Calculated properties

When MgCu2SiS2Se2 (space group Fmm2) is calculated with N12-SX, the calculated min. direct gap is 2.563 eV.
When the (0 1 0) face of monoclinic PbLi2GeS3Se (space group No. 8) (13.8 Å film) is calculated with HSE03, the calculated min. direct gap is 2.749 eV.